Computed values

compound, system, method, remark, result
monoclinic (P21/c) HfO2 with Nd on 12.5% of the cation sites and compensating vacancies on 3.12% of the O sites, "stress-free, one quasi-random Hf28Nd4O62 cell", r2SCAN, not checked against measurements; 4f levels left out, theoretical band gap (counting any defect levels) 4.26 eV
wurtzite GaN with Sc on 16.7% of the cation sites, "(0001) film at -2% biaxial strain, one quasi-random Ga40Sc8N48 cell", LDA, the same calculation in HSE06 missed its lab check, theoretical band gap (counting any defect levels) 2.61 eV
the 180° domain wall on (31-40) in wurtzite GaN, "an IDB* with a kink every 3½ cells, whose step moves those kinks, at -4% biaxial strain across the polar axis", HSE06 on r²SCAN+rVV10 geometries, not checked against measurements; small changes of the gap are unreliable, "theoretical band gap (of a single domain, on the supercell's k-mesh) 3.33 eV; theoretical band gap (with the walls, on the supercell's k-mesh) 3.44 eV; valence band maximum relative to that of a single domain -0.03 eV; conduction-band edge shift relative to a single domain 0.08 eV"
"wz-AlN:Li,Si with 12.5% Li and 25% Si as percentages of all cation sites", "σ = 0, single SQS configuration, Al30Si12Li6N48", HSE06, this method missed its lab check, theoretical band gap (counting any defect levels) 3.75 eV
"polar orthorhombic ZrO2 whose cation sites are 12.5% Y and 6.25% Ti, with 3.12% of the O sites vacant to compensate", "σ = 0, Zr26Y4Ti2O62 SQS (one configuration), lowest path found for P reversal of 32 f.u., no constraint on the path", HSE06 on r²SCAN+rVV10 geometries, the polar phase is strongly distorted, theoretical band gap (at the transition state) 4.60 eV
rutile TiO2 with 2 Al_Ti and 1 V_O per 16-f.u. cell, "coherent epitaxial (101) film on RuO2, most stable of the arrangements tested, P1 structure", DD-PBE0 on r²SCAN+rVV10 geometries, not checked against measurements; the rutile cell can't hold a distortion that may lower it; for one orientation of the dopants, theoretical band gap 3.34 eV
"wz-GaN:Ca,Zr with 12.5% Ca and 12.5% Zr as percentages of all cation sites", "σ = 0, single SQS configuration, Ga36Ca6Zr6N48", PBEsol, the same calculation in HSE06 missed its lab check, theoretical band gap (counting any defect levels) 1.21 eV
"antipolar HfO2, orthorhombic, SG 61 (Pbca)", "polar-phase (001) in-plane lattice, ε∥ = 0%, this phase in its lowest-energy epitaxial orientation", HSE06 on r²SCAN+rVV10 geometries, not checked against measurements, theoretical band gap 6.08 eV
wurtzite ZnO doped with 75% Mg on the cation sites, "σ = 0, single SQS configuration, Mg36Zn12O48", r²SCAN+rVV10, the same calculation in HSE06 missed its lab check, theoretical band gap (counting any defect levels) 3.17 eV
"antipolar Pbca phase of Hf0.5Zr0.5O2 with Sc and Ta substituted on 6.25% and 6.25% of the cation sites, respectively", "σ = 0, single SQS configuration, Hf14Zr14Sc2Ta2O64", r2SCAN, not checked against measurements, theoretical band gap (counting any defect levels) 4.18 eV
"Y-substituted SrHfO3 perovskite (2 Y replacing Sr, 1 Sr vacancy, 8-f.u. cell)", "most stable of the arrangements considered, mechanically free, symmetry Pm", DD-PBE0 on r²SCAN+rVV10 geometries, not checked against measurements, theoretical band gap 6.46 eV
perovskite CaTiO3 with 1 N_O and 1 F_O substitutions in 8 formula units, "relaxed to zero stress, lowest-energy configuration sampled, SG P1", HSE06 on r²SCAN+rVV10 geometries, not checked against measurements, theoretical band gap 3.58 eV
P42/nmc tetragonal ZrO2 containing 12.5% tellurium on the metal sites, "σ = 0, single SQS configuration, Zr28Te4O64", HSE06, "not checked against measurements; the tetragonal cell is distorted, and is tetragonal only on average", theoretical band gap (counting any defect levels) 4.48 eV
wurtzite Al0.75Sc0.25N doped with 16.7% In on the cation sites, "σ = 0, single SQS configuration, Al28Sc12In8N48", HSE06, this method missed its lab check, theoretical band gap (counting any defect levels) 3.97 eV
polar Pca2₁ phase of Hf0.5Zr0.5O2 with 6.25 cat.% Sc and F on 3.12% of anion sites, "zero pressure, single Hf15Zr15Sc2O62F2 SQS realization, uniform (no nucleation or domain walls) switching through the tetragonal phase", HSE06 on r²SCAN+rVV10 geometries, -, theoretical band gap (at the transition state) 5.98 eV
"polar o-phase HfO2 (Pca2_1) doped with Y on 6.25% of cation sites, with 1.56% of the O sites vacant for charge compensation and a further 3.12% vacant uncompensated", "zero pressure, single Hf30Y2O61 SQS realization, uniform (no nucleation or domain walls) switching through the tetragonal phase", HSE06 on r²SCAN+rVV10 geometries, an electronic state is unsure, theoretical band gap (at the transition state) 1.62 eV